First-principles data

We ran r2SCAN+rVV10 on Ca2Bi3 [Immm] and found that its calcium electric field gradient (Vzz) is 1.08 ×10²¹ V/m², its Ca quadrupolar asymmetry parameter ηQ is 0.18, its Ca NQCC (absolute value) is 1.06 MHz and its max. NQR freq. (Ca) is 0.227 MHz.
We ran DFT-r2SCAN on Sc3PdSe [Cmcm] and found that its selenium electric field gradient (Vzz) is 1.52 ×10²¹ V/m² and its Se quadrupolar asymmetry parameter ηQ is 0.28.
We ran DFT-r2SCAN on YCuZrS4 [Imma] and found that its zirconium electric field gradient (Vzz) is -3.90 ×10²¹ V/m², its Zr quadrupolar asymmetry parameter ηQ is 0.49, its Zr NQCC (absolute value) is 16.6 MHz and its max. NQR freq. (Zr) is 4.77 MHz.
When YZr9O20 [P1] is calculated with DFT-r2SCAN, the yttrium electric field gradient (Vzz) is 3.40 ×10²¹ V/m² and the Y quadrupolar asymmetry parameter ηQ is 0.78.
We ran DFT-r2SCAN on Ba2AgZn3 [Fmmm] and found that its silver electric field gradient (Vzz) is 10.9 ×10²¹ V/m² and its Ag quadrupolar asymmetry parameter ηQ is 0.03.
When Sr4Ca3Rh2 [C2/m] is calculated with DFT-r2SCAN, the rhodium electric field gradient (Vzz) is 2.87 ×10²¹ V/m² and the Rh quadrupolar asymmetry parameter ηQ is 0.81.
We ran DFT-r2SCAN on PaCrAl [C2/m] and found that its chromium electric field gradient (Vzz) is 8.05 ×10²¹ V/m², its Cr quadrupolar asymmetry parameter ηQ is 0.57, its Cr NQCC (absolute value) is 29.2 MHz, its max. NQR freq. (Cr) is 15.4 MHz, its aluminum electric field gradient (Vzz) is 1.83 ×10²¹ V/m² and its Al quadrupolar asymmetry parameter ηQ is 0.72.
We ran DFT-r2SCAN on HfTaAs [Pnma] and found that its hafnium electric field gradient (Vzz) is 5.67 ×10²¹ V/m², its Hf quadrupolar asymmetry parameter ηQ is 0.59, its Hf NQCC (absolute value) is 462 MHz, its max. NQR freq. (Hf) is 95.5 MHz, its tantalum electric field gradient (Vzz) is -15.0 ×10²¹ V/m² and its Ta quadrupolar asymmetry parameter ηQ is 0.53.